{"compound": "polar orthorhombic (Pca21) ZrO2 with Al on 3.12% of the cation sites, Sc on 3.12% of the cation sites and compensating vacancies on 1.56% of the O sites", "system": "stress-free, one quasi-random Zr30AlScO63 cell, uniform polarization reversal with oxygen crossing the cation planes, through Pbcm", "method": "GGA-PBEsol", "remark": "not checked against measurements", "ΔE_sw (switching barrier) [meV per formula unit]": 119.9, "end-point energy difference of the switching path (final minus initial) at fixed dopant arrangement [meV per formula unit]": 2.3, "switched charge density along c divided by two (P_s) [μC/cm²]": 67.6}
{"compound": "low quartz (SiO₂)", "system": "O vacancy complexed with As incorporated on the Si sublattice, spin-polarized, total moment 0 μB at charge state +1 and 1 μB at charge state 0, not the lowest-energy structure but a metastable one at charge state 0", "method": "r²SCAN", "remark": "such energies were too low in their lab check", "vertical excitation energy from the defect level to the CBM, initial charge state 0 [eV]": 5.23, "vertical emission energy for recombination of a valence band hole with the defect in charge state 0 [eV]": 1.38}